DFT results

ZrO2/SiO2 on Si(001), Zr atom (bonded to 1 H at 1.83 Å and 4 O at 1.97 to 2.18 Å; bonded to the added H; 1.1 Å into the amorphous SiO2 from the SiO2/ZrO2 interface nearest the channel's upper face) at interstitial H (charge -1; 2.7 Å into the amorphous SiO2 from the SiO2/ZrO2 interface nearest the channel's upper face) in a stack by HSE06 ΔSCF (remark: atoms' shifts narrowly missed their lab check; one small model of the interface; a final state kept from drawing electrons into an empty level; includes this model's interface dipole) -> Zr 3d CLS vs. mean BE inside defect-free a-ZrO$_{2}$ -0.33 eV
rock-salt MgO, Fe atom occupying a Mg lattice site, total spin moment of 4 μB in the 0 charge state and 3 μB in the -1 charge state by r²SCAN (remark: from an extrapolated curve; such values missed their lab check) -> lattice relaxation energy in charge state -1, starting from the relaxed structure of charge state 0 1.12 eV, HR factor, q = -1, starting at the q = 0 geometry 15
substitutional Pd at the Co site 0.2 Å below the Al/Co-terminated CoAl(110) surface by rev-vdW-DF2 (remark: this method missed its lab check on pure metals) -> E$_{f}$(Pd_Co) vs. solid Pd and FM bulk Co -1.17 eV, energy change on moving the impurity to this site from an equivalent site 4.1 Å below the surface -1.01 eV
the second intermediate in the aqueous cleavage of the Hf-O bond of Hf(OH)F2-OHf(OH)3 (a cluster model of HfO2) by HF2⁻, 3 further explicit waters, etchant at 1 mol/L, a path on which the metal first binds the new group; at this point: with the bond whole and a new group other than water on the metal by B3LYP-D4/C-PCM -> Hf–O distance to the leaving group 2.192 angstrom
amorphous In-Ga-Zn oxide (In:Ga:Zn = 3:2:1), O atom (of a hydroxyl; neighbours Ga at 1.97 Å (which has 5 O), In at 2.22 Å (6 O), In at 2.36 Å (6 O); H at 1.007 Å; 1.01 Å from the defect) at interstitial H (charge -1; as a hydroxyl; nearest metals Ga at 2.4 Å, In at 2.7 Å, Ga at 2.8 Å, Ga at 3.0 Å and Ga at 3.0 Å) by LAK on r²SCAN geometries (remark: such values missed their lab check; a learned potential made the glass; metals trap two of the electrons, and in HSE06 such forms are almost never as stable as charge +1; the sign means little, as η is near 1) -> ¹⁷O quadrupolar coupling constant C_Q 4.30 MHz, asymmetry η$_{Q}$ of the quadrupole coupling tensor 0.94
β-Si$_{3}$N$_{4}$ (0001) surface without adsorbates, C atom (bonded to 3 C) of intact adsorbed Ru(EtCp)2, surface concentration Γ = 0.67 nm⁻² by r²SCAN on r²SCAN+rVV10 geometries (remark: the surface is metastable, as it has a lower form; partly dissociated, with a bond stretched by over 18%; less sure, as electrons probably drifted into a level that the hole pulls down) -> final-state partial charge on C from Bader analysis, including the charge of the core hole -1.16 e, increase in the adsorbate's Bader electron population with the core hole (an overestimate of the charge transfer) 0.40
beta-Ga2O3 (C2/m), Ge on Ga's site next to Mg on Ga's site, charge +1, spin 1/2, on the Ga site with 4 O at a mean 1.84 Å and the Ga site with 6 O at a mean 2.00 Å, about C1 symmetry, nucleus: Ga with 4 O at 1.82 to 1.90 Å, 1.9 Å from the atom with the most spin, the lower in isotropic coupling's size of 2 such by HSE (remark: the isotropic part lacks core polarization) -> ⁶⁹Ga principal hyperfine coupling constant (smallest in magnitude) -54.4 MHz, intermediate-magnitude principal value of the ⁶⁹Ga hyperfine tensor -55.6 MHz, largest-magnitude principal value of the ⁶⁹Ga hyperfine tensor -57.2 MHz
amorphous indium gallium zinc oxide with an atomic ratio of In:Ga:Zn = 5:1:3, Zn atom (bonded to 5 O; 3.01 Å from the defect) at interstitial H (charge +1; as a hydroxyl; nearest metals Ga at 2.3 Å, In at 2.5 Å, Ga at 2.8 Å, In at 2.9 Å and Zn at 3.0 Å) by r²SCAN (remark: such values missed their lab check; a learned potential made the glass; includes a lasting rearrangement of the glass) -> nuclear quadrupole coupling constant C_Q of ⁶⁷Zn 12.0 MHz, asymmetry η$_{Q}$ of the quadrupole coupling tensor 0.84
α-cristobalite SiO$_{2}$(101) slab bearing 4.9 single silanols (≡Si-OH) per square nanometer of surface, band of the rock of CH3 bonded to C (the higher in wavenumber of 2 such; 2 modes per cell) at the reacting site after the step O-H* + Hf(MeCp)2Me(OMe) → O-Hf(MeCp)2Me* + MeOH, A$_{cell}$ = 1.6 nm² by rev-vdW-DF2 (remark: such values missed their lab check in r2SCAN+rVV10; the product may have lower forms) -> harmonic band position averaged over modes with intensities as weights 1016 cm⁻¹
bare Ir(111), band of the antisymmetric Pt-C stretch of CH3 bonded to Pt (2 modes per cell) at the reacting site after the step Pt(MeCp)Me3 → C9H15Pt* + H* (Pt(MeCp)Me3 dissociates at a C-H bond of the ring's methyl), 1.0 nm² cell by GGA-PBEsol (remark: not checked against measurements; the product may have lower forms) -> out-of-plane IR intensity per cell 1.8 km/mol
parallel-stacked bilayer GaSe in the AbbA BccB configuration, 4 GPa pressure applied perpendicular to the layers, first letter is the lowest site, anion sites in capitals by optB86b-vdW (remark: not checked against measurements) -> absolute VBM position (referenced to the vacuum above) -5.416 eV, conduction band minimum relative to the top vacuum level -4.207 eV
amorphous gallium-zinc oxide (2:1 Ga:Zn), Zn atom (bonded to 4 O; 2.54 Å from the defect) at interstitial H (charge +1; as a hydroxyl; nearest metals Zn at 2.4 Å, Zn at 2.5 Å, Ga at 2.6 Å, Zn at 2.7 Å and Ga at 3.0 Å) by HSE06 on r²SCAN geometries (remark: such values missed their lab check; a learned potential made the glass; includes a lasting rearrangement of the glass) -> nuclear quadrupole coupling constant C_Q of ⁶⁷Zn 16.4 MHz
gas-phase dissociation Nb(iPr)Cl4⁺ → NbCl4⁺ + iPr by ωB97M-V//ωB97X-D3(BJ) (remark: not checked against measurements) -> 0 K dissociation energy 0.81 eV
hydroxylated bixbyite In$_{2}$O$_{3}$(111) with 3.4 bridging OH/nm², reaction O-SnI3* + H2O → O-SnI2(OH)* + HI (co-reactant's ligand exchange; following O-H* + SnI4 → O-SnI3* + HI; the grafted Sn is bonded to one O and one OH of the surface), lateral cell area of 1.78 nm² by transition-state theory on r²SCAN+rVV10 (remark: this method missed its lab check on barriers; a higher saddle may lie on the way; a lower path may exist; the barrier may be largely the molecule's release from another site; the products lie above the transition state) -> log10(rate/s⁻¹) per free site from the gas at 1 Torr, 300 °C -1.1, log10(rate/s⁻¹) per free site from the gas at 1 Torr, 400 °C -0.5, log₁₀ of the first-order rate constant for reaction from the adsorbed state, in s⁻¹, at 100 °C -6.3, log₁₀ of the first-order rate constant for reaction from the adsorbed state, in s⁻¹, at 200 °C -2.2, log₁₀ of the first-order rate constant for reaction from the adsorbed state, in s⁻¹, at 300 °C 0.6, log₁₀ of the first-order rate constant for reaction from the adsorbed state, in s⁻¹, at 400 °C 2.5
(Zn, Sn) co-doped layered hexagonal GaN with 25% Zn and 25% Sn on the cation sites, layers held flat, zero stress, one Ga$_{24}$Zn$_{12}$Sn$_{12}$N$_{48}$ special quasirandom structure (SQS) by r²SCAN (remark: not checked against measurements) -> total energy difference with respect to the wurtzite phase 354.4 meV per formula unit
interstitial H near the interface of amorphous Al2O3 on ZnO(11-20), 1.8 Å into the amorphous Al2O3 from interface 1, bonded to 1 O at charge +1, bonded to 1 Al at charge -1 by HSE (remark: one site in one model; one charge is only metastable; not converged with the cell's size; this method missed its lab check; includes rebonding) -> defect transition level above the valence band of ZnO for charge 0 → +1, without lattice relaxation after the transition -0.05 eV, lattice relaxation energy following the vertical 0 → +1 transition 5.62 eV, configuration coordinate displacement ΔQ for the +1/0 transition 7.6 amu^½ Å